In3AlP2As2 in C2, neutral interstitial copper atom, 32-atom cell, chemical potentials of the pure elements by BEEF-vdW (remark: doubtful: it includes the strain energy of another functional's geometry) => E_form 1.75 eV